We ran RPBE//r2SCAN+rVV10 on H2O adsorbed on a full inhibitor layer of hexanethiol (bound by HexSH → C6H13S* + ½ H2; 6.1 per nm²) on bare W(110) slab (1.48 nm² cell) (remark: r2SCAN+rVV10 missed its lab check on layers' densities and losses; includes a rearrangement of the surface; the reference surface relaxed to a lower form) and found that its molecular adsorption energy (negative if bound) is 0.91 eV. When an O atom (neighbours Zn at 1.96 Å (which has 4 O), In at 2.15 Å (5 O), In at 2.16 Å (6 O), In at 2.25 Å (6 O)) in non-crystalline In–Ga–Zn oxide with [In]:[Ga]:[Zn] = 2:1:2 (defect-free, quenched sample 4, 1 eV broadening, energy scale calibrated to ZnO's measured peak) is calculated with r2SCAN with half a core hole (remark: such values missed their lab check; a learned potential made the glass), the onset of the O K-edge absorption (where the cross-section reaches 0.25 Mb) is 531.50 eV, the centroid of the O K-edge absorption (over 528 to 548 eV) is 538.52 eV, the peak energy of the O K-edge absorption (1st of 2 peaks) is 533.8 eV and the peak energy of the O K-edge absorption (2nd of 2 peaks) is 538.3 eV. When a free-standing θ-Al₂O₃(100) slab (C2/m) with 6 cation layers (indexed on a 11.8 × 2.9 × 5.6 Å cell, 2×1 cell, with 1 × (O added as a peroxide) on each face per 33 Å² cell) is calculated with one-shot HSE06 on r2SCAN+rVV10 orbitals and geometries (remark: not checked against measurements; the k-mesh can miss a band edge), the ionisation energy (mean of both faces) is 8.18 eV, the electron affinity (mean of both faces) is 1.80 eV and the calculated band gap (counting any surface states) is 6.4 eV. When the gas-phase ion-pair formation e⁻ + AcOnBu → CH3CH2CH2CHOC(O)CH3⁺ + H⁻ + e⁻ (parent molecule: butyl acetate) is calculated with r2SCAN-D4//ωB97X-D3(BJ) (remark: not checked against measurements), the thermochemical threshold energy at 0 K is 9.79 eV.